Calculated properties

EtNH2 adsorbed on Si(100)-(2×1), with one H on each dimer atom, coverage 0.85 per nm², intact | RPBE-D3//r2SCAN+rVV10 (remark: not checked against measurements) | adsorption energy E_ads (negative = exothermic): -0.28 eV
bare monoclinic HfO2(-111), F atom (bonded to Mo; F-Mo 1.84 Å) of intact adsorbed MoF6, coverage 0.76 per nm² | HSE06 ΔSCF on r2SCAN+rVV10 geometries (remark: its lab check passed, but had no case like this; at best metastable, as a reacted form is lower; less sure, as electrons probably drifted into a level that the hole pulls down) | F 1s core-level binding energy (CLBE, from the surface's pre-adsorption vacuum level, aligned to one measured peak): 690.48 eV